a Si dangling bond (backed by three Si) near the interface of HfSiO4 on Si(001), 0.5 Å into the Si from interface 2, the lower (001) face of Si against HfSiO4, total charge +1, reaction: Si-H → bare Si + H in a nearby bond / HSE06 + transition-state theory with a kT/h prefactor (remark: one path at one site in one model; this method missed its lab check) / base-10 logarithm of the reverse rate constant (s⁻¹) including zero-point energy at 125 °C 7.0 / base-10 logarithm of the reverse rate constant (s⁻¹) including zero-point energy at 400 °C 9.7
amorphous phase of In-Ga-Zn-O with 4:1:1 cation stoichiometry, O atom (bonded to 1 In, 1 Ga and 2 Zn at 1.90 to 2.22 Å), quenched structure 6, no defects / r2SCAN meta-GGA (remark: such values missed their lab check; a learned potential made the glass; the sign means little, as η is near 1) / ¹⁷O NMR quadrupolar coupling parameter C_Q -3.22 MHz / EFG tensor asymmetry 0.99
AlI3(ad) → AlI2(ad) + I(ad) on Al/Rh-terminated RhAl(110) precovered with PF3 at 3.0 × 10¹⁴ cm⁻², supercell area of 1.01 nm² / rev-vdW-DF2 (remark: this method missed its lab check on clean surfaces' barriers; the layer rearranges into a higher form than its reference, and a lower one may exist; no saddle, as the path falls straight to the products) / peak energy of the proposed reaction pathway with respect to the gaseous reactant -2.49 eV
wurtzite Al0.67Sc0.33N(0001) thin-film capacitor with its top and bottom Pt(111) electrodes shorted together, 8 cation planes thick, ordered alloy with zigzag chains of the rarer cation, fcc Pt strained to fit the film, single domain, with In in place of all the outermost cations at its top interface, polarized toward the top interface / LDA on r2SCAN+rVV10 geometries (remark: the same calculation in HSE06 missed its lab check; a band edge is near the Fermi level in r2SCAN+rVV10, so carriers may spill into the film) / φ_Bn at the interface where P points from the electrode into the film 1.64 eV / Schottky barrier for electrons Φ_Bn (P toward the contact) 2.83 eV / Schottky barrier for holes Φ_Bp (P away from the contact) 1.26 eV / hole injection barrier at the electrode to which the polarization points 0.07 eV
non-crystalline Al2O3 with F, in reconstructed form, one impact of a neutral 5 eV H atom, normal incidence aimed 1.32 Å from F and 1.45 Å from Al, these being 0.7 Å above and 0.5 Å below the top respectively, slab at 0 K / r2SCAN molecular dynamics (remark: one trajectory, not a mean; a learned potential made the glass) / residual kinetic energy of the retained atoms when the run ends at 101 fs 0.52 eV / end-of-run PE gain (after 101 fs) 0.43 eV / energy transferred to the surrounding solid, modelled by damping, over the full 101 fs trajectory 0.07 eV
beta-gallium oxide [C2/m], Ca_Ga-V_Ga associate, occupying the Ga(4 O, mean 1.84 Å) and Ga(6 O, mean 2.00 Å) sites, net magnetization 2 μB in charge state +2 and 1 μB in charge state +1, metastable configuration in charge states +2 and +1 / HISS (remark: one charge is never the lowest (negative U); the same atoms are lower as another defect; may be a broken-symmetry spin state; the host also self-traps holes; such values missed their lab check) / vertical optical transition energy for hole ionization at q = +2 2.06 eV
dissociation of adsorbed HfNF into adsorbed HfN and F on Hf/N-terminated HfN(100) / harmonic transition-state theory on optB88-vdW//rev-vdW-DF2 (remark: the same calculation in rev-vdW-DF2 missed its lab check on barriers) / log₁₀ of the forward rate constant k_f (s⁻¹) at 200 °C 1.0 / log₁₀ of the forward rate constant k_f (s⁻¹) at 300 °C 3.0 / log₁₀ of the forward rate constant k_f (s⁻¹) at 400 °C 4.5 / log10 of the reverse reaction rate per site in s⁻¹ at unit coverages and 300 °C 6.2
HfZrO4 (HZO) [Pc], Y_Zr-H_i associate, M_tot = 0 μ_B at q = 0, M_tot = 1 μ_B at q = -1 / r2SCAN meta-GGA (remark: one charge is never the lowest (negative U); one charge would lose its carrier to a band; the host also self-traps holes; from an extrapolated curve; such barriers missed their lab check, and real ones can be far lower) / classical barrier for hole capture at charge state -1 (configuration-coordinate diagram) 1.98 eV
gas-phase dissociation FeCpH(CO) → FeCpH + CO / CCSD(T)//ωB97X-D3(BJ) (remark: not checked against measurements; some of this molecule's thresholds have a large triples correction) / bond dissociation energy at 0 K 1.01 eV
CH3CH2I on I/Ir(111) at an I precoverage of 4.8 atoms/nm², supercell area of 1.03 nm² / r2SCAN+rVV10//rev-vdW-DF2 (remark: the same calculation in rev-vdW-DF2 missed its lab check on clean surfaces) / E_ads (negative if bound) -0.76 eV / coverage-induced change in adsorption energy from the clean surface (positive if weaker) 0.66 eV
amorphous phase of CaMgSi2O6, one He atom, closest guest–host pair He···Ca at 2.14 Å, in one cell's bottleneck centred 1.92 Å from the nearest atom of the glass without the guest / rev-vdW-DF2 on r2SCAN+rVV10 geometries (remark: not checked against measurements; a learned potential made the glass; bonds of the glass change; what the saddle joins is unconfirmed; the barrier is only a lower bound for its path) / gas permeation barrier, taken as the maximum insertion energy along the easiest path through the glass with respect to the free gas 0.86 eV / E_a for diffusion (highest transition state on the easiest route through the glass vs. the most stable site) 0.74 eV
BF3/Pt(111) / detailed balance with unit sticking on r2SCAN+rVV10//rev-vdW-DF2 (remark: the same calculation in rev-vdW-DF2 missed its lab check on binding energies) / log10 of the rate constant for desorption in s⁻¹ at 200 °C 11.5 / log10 of the rate constant for desorption in s⁻¹ at 300 °C 11.9 / log10 of the rate constant for desorption in s⁻¹ at 400 °C 12.2
amorphous In-Zn oxide (In:Zn = 1:2), O atom (bonded to 1 In and 3 Zn; to 2 In and 2 Zn without the defect; 3.69 Å from the defect) at interstitial H (charge -1; as a hydroxyl; nearest metals Zn at 2.7 Å, In at 2.7 Å, Zn at 2.8 Å, Zn at 3.1 Å and Zn at 3.1 Å) / r2SCAN meta-GGA (remark: not checked against measurements; a learned potential made the glass; it may ionize in a larger cell; metals trap two of the electrons, and in HSE06 such forms are almost never as stable as charge +1; includes a lasting rearrangement of the glass; without the cell's charged background, about 0.2 eV higher per unit of positive charge; with the core hole its sign may differ) / initial-state ΔBE(O 1s) vs. the O mean in the defect-free film -0.47 eV / initial-state contribution to the O 1s binding energy shift, referenced to the same atom with no defect present -0.62 eV
Si (silicon) [Fd-3m], gold replacing silicon at the Shockley partial of 90° character, Burgers vector 1/6⟨112⟩, line along ⟨110⟩, glide plane (111), core structure: glide set, with the single-period reconstruction, one defect per 15.4 Å of line / r2SCAN meta-GGA (remark: this method missed its lab check; may be wrong, to judge by measurements) / binding energy to the dislocation in charge state 0 (positive = attractive) 1.48 eV
amorphous phase of In-Ga-Zn-O with 1:4:1 cation stoichiometry, O atom (bonded to 2 Ga and 1 Zn; 3.33 Å from the defect) at an O vacancy (charge +2; the missing O was bonded to 3 Ga; nearest metals Ga at 2.3 Å, Ga at 2.3 Å, Ga at 2.9 Å, Zn at 3.0 Å and Ga at 3.0 Å) / r2SCAN meta-GGA (remark: such values missed their lab check; a learned potential made the glass; includes a lasting rearrangement of the glass) / ¹⁷O NMR quadrupolar coupling parameter C_Q 6.69 MHz / EFG tensor asymmetry 0.38
perovskite CaTiO3 with 1 Sc for Ti and 1 interstitial H in 8 formula units, lowest arrangement found, stress-free, space group P1, pseudocubic axes a ≤ b ≤ c / DFT (PBEsol) (remark: the same calculation in PBEsol on the r2SCAN+rVV10 structure missed its lab check) / high-frequency dielectric constant along a 5.83 / ion-clamped dielectric constant along b 5.57 / high-frequency dielectric constant along c 5.60